Simulation summary

TiV$_5$Sb$_2$ (space group P$\bar{4}$m2) by MACE-MPA-0 (machine-learned potential) -> compression modulus 153 GPa
CuHg$_2$InTe$_4$ (space group Cm) by r2SCAN meta-GGA -> compression modulus 42 GPa
FeRu$_2$Al (space group R$\bar{3}$m) by PET-OMat-S (machine-learned potential) -> compression modulus 216 GPa
Ni$_6$Ge$_2$Si (space group P$\bar{6}$2m) by PET-OMat-S (machine-learned potential) -> compression modulus 143 GPa